Simulation summary

| Formula | Symmetry | System | Functional | Remark | Result |
|---|---|---|---|---|---|
| tetragonal ordered SrHf0.5Ti0.5O3 | P4/mmm | P4/mmm-type order, 33% pairs of dissimilar atoms | PBEsol | - | V/N 12.8 Å³/atom |
| orthorhombic HfV2O6 | C222 | under biaxial strain of -3% in the (100) plane | SevenNet-l3i5 (machine-learned potential) | - | V/N 20.8 Å³/atom |
| rhombohedral Nb2CSi | R-3m | - | PBEsol | - | V/N 13.9 Å³/atom |
| rhombohedral ScGa3O6 | R3 | - | PBE | - | ΔE_f -2.18 eV/atom |
| orthorhombic TiSi3O8 | Immm | - | PBE | - | static relative permittivity 31.3 |
| monoclinic TlTi5Se8 | C2/m | at p = 3 GPa | PW91 | - | average DOS within approximately ±0.4 eV of the Fermi level 0.683 states/eV per atom |
| VFeP2S6 | C2 | - | PBE | - | magnetic moment 0.10 μB/atom |
| tetragonal Sr3Ti2SnO9 | P4/mmm | - | PBE | doubtful | hole effective mass m_h* harmonically averaged over directions 1.182 m0 |
| B2 ruthenium monosilicide | - | (001) in-plane biaxial strain of +2%, no out-of-plane cell relaxation | PBE | - | nearest-neighbor distance averaged over all atoms 2.576 Å; smallest first-neighbour distance of silicon 2.576 Å; first-shell Si bond distance (max.) 2.576 Å |
| monoclinic AgInSn | Cm | under biaxial strain of -2% in the (010) plane | PBE | doubtful | average Fermi velocity 10.31 10⁵ m/s; energy relative to the unstrained structure 4.435 meV atom⁻¹ |
| B2 ruthenium aluminide | - | under biaxial strain of -1.2% in the (001) plane | revTPSS | - | average DOS within approximately ±0.2 eV of the Fermi level 0.765 states/eV per atom; average Fermi velocity 5.687 10⁵ m/s; energy relative to the unstrained structure 4.479 meV atom⁻¹; mean in-plane stress σ_∥ (positive = tensile) -4.504 GPa |
| rhombohedral SnSi11 | R3 | - | r2SCAN | - | K_0 90 GPa |